First-principles data

NaInO2 in R-3m, -0.8% uniaxial strain along [1-100] by HSE06 hybrid DFT -> average Poisson strain 0.190 %
MnLaSiN in P4/nmm, -2.4% uniaxial deformation along [001] by DFT (PBEsol) -> average Poisson strain 0.773 %
GaAgMgBa in R3m, +1.2% uniaxial deformation along [0001] by r2SCAN meta-GGA -> average Poisson strain -0.168 %
PtCo<sub>4</sub>Fe<sub>5</sub> in P4/mmm, +1.2% uniaxial deformation along [001] by DFT (PBEsol) -> average Poisson strain -0.492 %
Bi<sub>3</sub>Se<sub>4</sub> in R-3m, +2% uniaxial deformation along [0001] by r2SCAN+D3(BJ) -> average Poisson strain -0.404 %
Sn<sub>2</sub>Pt<sub>5</sub> in P4/mmm, +2% uniaxial deformation along [110] by r2SCAN meta-GGA -> average Poisson strain -0.672 %
Ni<sub>2</sub>IrV<sub>2</sub>Si<sub>4</sub> in P3m1, +2% uniaxial deformation along [0001] by DFT (PBEsol) -> average Poisson strain -0.694 %
Sc3GaAl3N7 in R3m, -1% uniaxial strain along [1-100] by r2SCAN meta-GGA -> average Poisson strain 0.229 %
Al5P4Sb in R3m, -0.75% uniaxial strain along [0001] by HSE06 hybrid DFT -> average Poisson strain 0.155 %
Ga2Al4N3As3 in P3m1, -1.6% uniaxial strain along [1-100] by DFT (PBEsol) -> average Poisson strain 0.472 %
Ru<sub>8</sub>Si in I4/mmm, +2.4% uniaxial deformation along [110] by r2SCAN meta-GGA -> average Poisson strain -0.756 %
AgSe in I4/m, +2.4% uniaxial deformation along [001] by r2SCAN meta-GGA -> average Poisson strain -0.778 %
ThBi in R-3m, +1% uniaxial strain along [0001] by DFT (PBEsol) -> average Poisson strain -0.463 %
AlIn<sub>4</sub>P<sub>4</sub>Sb in R3m, -1% uniaxial deformation along [0001] by r2SCAN meta-GGA -> average Poisson strain 0.241 %
AlGaIn5N7 in R3m, ε_[0001] = -1%, uniaxial by r2SCAN meta-GGA -> average Poisson strain 0.200 %
Zn<sub>5</sub>MgS<sub>3</sub>Te<sub>3</sub> in P3m1, -0.75% uniaxial deformation along [11-20] by DFT (PBEsol) -> average Poisson strain 0.225 %